DFT results

According to LAK, CuIrSc2 in #225 has an E_form of -0.78 eV/atom.